Simulation summary

We ran DFT (PBEsol) on N_C (next to 6 V) in TaVCSi (P-3m1) (sublattice concentration 1/8) and found that its substitution energy is -1.14 eV.
We ran DFT (PBEsol) on P_O in fluorite-type AmO2 (sublattice concentration 1/16) (remark: doubtful) and found that its substitution energy is 6.79 eV.
We ran PBEsol+D3(BJ) on Sn_Ga (site 2 of 2) in Al5Ga3P8 (Amm2) (sublattice concentration 1/6) (remark: doubtful: it includes the strain energy of another functional's geometry) and found that its substitution energy is 1.44 eV.
We ran vdW-DF3-opt2 on As_Cu in L12 Cu3Au (Pm-3m) (sublattice concentration 1/24) (remark: doubtful: it includes the strain energy of another functional's geometry) and found that its substitution energy is 0.76 eV.
We ran DFT (PBEsol) on Pb_Sc (site 2 of 4) in Sc4Sr3O9 (R3) (sublattice concentration 1/8) (remark: doubtful) and found that its substitution energy is 7.21 eV.
When Zn_Ge in Ir7Sc4Ge6 (Im-3m) (sublattice concentration 1/12) is calculated with HSE06 hybrid DFT, the substitution energy is 1.24 eV.
We ran revTPSS on W_Cr in CrN2 (P6_3/mmc) (sublattice concentration 1/18) (remark: doubtful: it includes the strain energy of another functional's geometry) and found that its substitution energy is 0.70 eV.
When Pb_Sn (site 3 of 5) in Sn7GeO8 (P4mm) (sublattice concentration 1/14) is calculated with SOGGA (remark: doubtful: it includes the strain energy of another functional's geometry), the substitution energy is 0.47 eV.
When Rb_Cs in AgCsCl3 (I4/mmm) (sublattice concentration 1/6) is calculated with MACE-MPA-0 (machine-learned potential), the substitution energy is 0.17 eV.
When In_Mg in RhY2Mg (P4/mmm) (sublattice concentration 1/8) is calculated with r²SCAN+rVV10+SOC (remark: doubtful: it includes the strain energy of another functional's geometry), the substitution energy is -1.25 eV.
When Cu_Cr in SnCrO2 (P6_3/mmc) (sublattice concentration 1/8) is calculated with r2SCAN meta-GGA, the substitution energy is 3.96 eV.
When Ga substituting for Ge (site 2 of 3) in La2PdAu3Ge4 (P-4m2) (1 in 16) is calculated with DFT (PBEsol) (remark: doubtful), the substitution energy is -0.35 eV.
We ran DFT-LDA on Pb_Si in CuBaSi2P3 (P2_1/m) (sublattice concentration 1/8) (remark: doubtful: it includes the strain energy of another functional's geometry) and found that its substitution energy is 1.85 eV.
We ran MACE-MPA-0 (machine-learned potential) on Pd_Cu in SnNiCuAg (Ama2) (sublattice concentration 1/8) and found that its substitution energy is -0.78 eV.
When Ti_Al in NiAs-type AlP (sublattice concentration 1/18) is calculated with mBEEF (remark: doubtful: it includes the strain energy of another functional's geometry), the substitution energy is -1.19 eV.
When Mo substituting for Ti (site 2 of 2) in Zr4Ti3N7 (P-1) (1 in 6) is calculated with BEEF-vdW (remark: doubtful: it includes the strain energy of another functional's geometry), the substitution energy is 2.75 eV.
We ran r2SCAN meta-GGA on Cu_Hg in Hg3AsS4Br (P6_3mc) (sublattice concentration 1/12) and found that its substitution energy is 0.65 eV.
We ran r2SCAN meta-GGA on Co substituting for Ni (site 2 of 3) in MgHf2Ni9 (C2/m) (1 in 27) (remark: doubtful: it includes the strain energy of another functional's geometry) and found that its substitution energy is 0.23 eV.
When Fe_Cu (4-fold site) in NiCu3Ca2As4 (P-4m2) (sublattice concentration 1/12) is calculated with r2SCAN meta-GGA, the substitution energy is -0.01 eV.
When Cr_V (next to 12 V and 2 Zn) in ZnV8 (I4/mmm) (sublattice concentration 1/24) is calculated with HSE06 hybrid DFT (remark: doubtful: the cells may differ in a second way, such as a distortion that only some of them made, so their differences needn't come from the stated change), the substitution energy is 1.03 eV.
We ran r²SCAN+rVV10 on Mn_Mg (3-fold site) in low-pressure Mg3BN3 (sublattice concentration 1/24) and found that its substitution energy is 1.22 eV.
We ran r²SCAN+rVV10 on Co_Nb in Nb2O5 (P-1) (sublattice concentration 1/8) (remark: doubtful: it includes the strain energy of another functional's geometry) and found that its substitution energy is 9.06 eV.
We ran MACE-MPA-0+D3(BJ) (machine-learned potential) on S_Se (next to 1 Cu and 2 In) in AlIn4CuSe8 (P-42m) (sublattice concentration 1/16) and found that its substitution energy is -0.16 eV.
We ran r2SCAN meta-GGA on Ga substituting for Zn (site 2 of 2) in CdHgZnS3 (Pmm2) (1 in 4) and found that its substitution energy is 1.01 eV.
When Zn substituting for In in InAl7As8 (Pmm2) (1 in 4) is calculated with SOGGA (remark: doubtful: it includes the strain energy of another functional's geometry), the substitution energy is 0.57 eV.
When Sn_Al (10-fold site) in Al5Ni (I4/mcm) (sublattice concentration 1/40) is calculated with r²SCAN+SOC, the substitution energy is 1.25 eV.
When Cd substituting for Ca in Sr2CaCu2 (P4/mbm) (1 in 6) is calculated with WC (remark: doubtful: it includes the strain energy of another functional's geometry), the substitution energy is -0.25 eV.
When Ge substituting for C (site 6 of 6) in Ta2NbSi3C6 (P3m1) (1 in 24) is calculated with PET-OMAD-S (machine-learned potential), the substitution energy is 2.26 eV.
When La_Ce in Fe2CeP2 (I4/mmm) (sublattice concentration 1/5) is calculated with r2SCAN meta-GGA, the substitution energy is 0.15 eV.
When Ga_Zn in ZnHg2CdTe4 (P-42m) (sublattice concentration 1/4) is calculated with PET-OMat-S+D3(BJ) (machine-learned potential), the substitution energy is 0.33 eV.
When Cd_In (site 2 of 4) in In7AsSb6 (I-4m2) (sublattice concentration 1/14) is calculated with DFT-LDA (remark: doubtful: it includes the strain energy of another functional's geometry), the substitution energy is 0.53 eV.
We ran r²SCAN+rVV10 on Se_I (next to 2 In, 3 Rb and 1 Tl) in InTlRb2I4 (P2/m) (sublattice concentration 1/16) (remark: doubtful: it includes the strain energy of another functional's geometry) and found that its substitution energy is 1.69 eV.